wurtzite ZnO with Zr on 4.17% of the cation sites and compensating vacancies on 4.17% of the cation sites, stress-free, one quasi-random Zn44Zr2O48 cell by r2SCAN (remark: not checked against measurements) → ε_⊥^S (static, E ⊥ c) 9.15, low-frequency dielectric constant for E ∥ c, clamped cell 10.96
cation-substituted wurtzite AlN with 25 Mg and 25 Zr atoms per 100 cation sites and all dopants in every other cation layer perpendicular to the c axis, supercell of Al24Mg12Zr12N48, σ_ij = 0 for all components by r2SCAN+rVV10 → ε_⊥^S (static, E ⊥ c) 10.50, low-frequency dielectric constant for E ∥ c, clamped cell 12.59
wurtzite Zn0.67Mg0.33O with 16.7% Ca on the cation sublattice, σ = 0, single SQS configuration, Zn24Mg16Ca8O48 by LDA (remark: not checked against measurements) → ε_⊥^S (static, E ⊥ c) 7.42, low-frequency dielectric constant for E ∥ c, clamped cell 9.06
wurtzite ZnO with 8.33% Cd on the cation sublattice, (0001) epitaxial film, +1% biaxial strain, alloy modeled by one Zn44Cd4O48 SQS by r2SCAN (remark: not checked against measurements) → ε_⊥^S (static, E ⊥ c) 9.30, low-frequency dielectric constant for E ∥ c, clamped cell 10.24
wurtzite Al0.67Sc0.33N with Ca on 4.17% of the cation sites and Hf on 4.17% of the cation sites, stress-free, one quasi-random Al28Sc16Hf2Ca2N48 cell by PBEsol → ε_⊥^S (static, E ⊥ c) 10.37, low-frequency dielectric constant for E ∥ c, clamped cell 14.68
wurtzite Zn0.67Mg0.33O with Na on 8.33% of the cation sites and compensating vacancies on 4.17% of the O sites, stress-free, one quasi-random Zn28Mg16Na4O46 cell by r2SCAN+rVV10 (remark: not checked against measurements) → ε_⊥^S (static, E ⊥ c) 7.32, low-frequency dielectric constant for E ∥ c, clamped cell 8.28
wurtzite Zn0.67Mg0.33O with 4.17% of the anions replaced by Se, σ = 0, single SQS configuration, Zn32Mg16O46Se2 by PBEsol (remark: not checked against measurements) → ε_⊥^S (static, E ⊥ c) 8.37, low-frequency dielectric constant for E ∥ c, clamped cell 9.61
Sc-doped wurtzite Zn0.67Mg0.33O with Sc on 12.5% of cation sites and charge-compensating vacancies on 6.25% of cation sites, σ = 0, single SQS configuration, Zn23Mg16Sc6O48 by r2SCAN+rVV10 (remark: not checked against measurements) → ε_⊥^S (static, E ⊥ c) 7.56, low-frequency dielectric constant for E ∥ c, clamped cell 13.19
Al-doped wurtzite ZnO with Al on 4.17% of cation sites and charge-compensating vacancies on 2.08% of cation sites, σ = 0, single SQS configuration, Zn45Al2O48 by r2SCAN+rVV10 (remark: not checked against measurements) → ε_⊥^S (static, E ⊥ c) 8.67, low-frequency dielectric constant for E ∥ c, clamped cell 9.42